Computed values

LaAuAl (space group Imm2), (100) surface, 6.9 Å film / DFT (r2SCAN) / surface energy γ 1.2 J/m²
MgCuAs (space group P63mc), (10-10) surface, 7.1 Å film / DFT-PBEsol / surface energy γ 1.2 J/m²
BaCa4Zn (1 1 0) (space group P4/mmm, No. 123), film 5.4 angstroms in thickness / DFT (r2SCAN) / surface energy γ 0.5 J/m²
Y5Sc4Rh4 (1 0 1) (space group I4/m, No. 87), film 7.8 angstroms in thickness / hybrid DFT (HSE06) (remark: doubtful: it includes the strain energy of another functional's geometry) / surface energy γ 1.0 J/m²